First-principles data

When Na (I4/mmm) is calculated with PET-OMat-S (machine-learned potential), the bulk modulus is 8 GPa. When Na (Im-3m) is measured, the bulk modulus is 6.3 GPa (293 K).
We ran DFT-LDA on CsCl-type RuSi (Pm-3m) and found that its bulk modulus is 287 GPa.
We ran vdW-DF-cx on rock-salt ZrN (Fm-3m) and found that its bulk modulus is 273 GPa. In experiments on ZrN (Fm-3m), the bulk modulus is 249 GPa (cubic rocksalt).
When InAlB2As4 (R3m) is calculated with PET-MAD-S 1.6 (machine-learned potential), the bulk modulus is 82 GPa.
When B₂Te₅ (I4/m) is calculated with RPBE, the bulk modulus is 13 GPa.
We ran DFT (PBEsol) on cubic perovskite RbGeI₃ and found that its bulk modulus is 21 GPa.
We ran SevenNet-l3i5 (machine-learned potential) on In₃NPAs (P3m1) and found that its bulk modulus is 62 GPa.
We ran SevenNet-0 (machine-learned potential) on MgPbB₄C₄ (P2/m) and found that its bulk modulus is 142 GPa.